DFT results

[rev-vdW-DF2] the reaction CH3CH2OH* → CH3CH2O* + H* on Ru(0001) (remark: this method missed its lab check): intrinsic activation energy of the surface step, from the adsorbed reactant = 0.72 eV, transition-state energy referenced to the vapour-phase reactant = -0.12 eV
[optB88-vdW//rev-vdW-DF2] *COOH → *COH + *O over Mo(321) (remark: the same calculation in rev-vdW-DF2 missed its lab check): intrinsic activation energy of the surface step, from the adsorbed reactant = 0.60 eV